First-principles data

crystal	symmetry	theory	lowest zone-center optical phonon frequency (negative if imaginary) [cm⁻¹]	ab-plane electron-phonon resistivity at room temperature [uOhm cm]	phonon resistivity ρph parallel to c at room temperature [uOhm cm]	EPC constant λ	conduction-electron mean free path at room temperature [nm]
Y3IrZn2Al3	P-62m	PBEsol	96.38	70.53	55.57	0.831	2.491